First-principles data

With DD-r2SCAN, we obtain for substitutional Ni on the Si site (NiSi) in 4H-silicon carbide (P6_3mc) (on the hexagonal site of Si, net spin 3 μB at charge -1 and 2 μB at charge -2) (remark: such values missed their lab check) a reorganisation energy λ for q = -1, starting at the q = -2 equilibrium geometry of 0.30 eV, a S (q = -1, from the q = -2 geometry) of 4.3, an effective vibrational energy ħΩ of the charge -1 state along the -1/-2 configuration coordinate of 61 meV, a reorganisation energy λ for q = -2, starting at the q = -1 equilibrium geometry of 0.31 eV, a S (q = -2, from the q = -1 geometry) of 4.3 and an effective vibrational energy ħΩ of the charge -2 state along the -1/-2 configuration coordinate of 62 meV.
With HSE06, we obtain for an Au interstitial defect (Au_i) in beta-silicon nitride (net spin 0 μB at charge +1 and 1 μB at charge 0) (remark: such values missed their lab check) a reorganisation energy λ for q = +1, starting at the q = 0 equilibrium geometry of 0.93 eV, a S (q = +1, from the q = 0 geometry) of 14, an effective vibrational energy ħΩ of the charge +1 state along the +1/0 configuration coordinate of 58 meV, a reorganisation energy λ for q = 0, starting at the q = +1 equilibrium geometry of 1.00 eV, a S (q = 0, from the q = +1 geometry) of 15 and an effective vibrational energy ħΩ of the charge 0 state along the +1/0 configuration coordinate of 57 meV.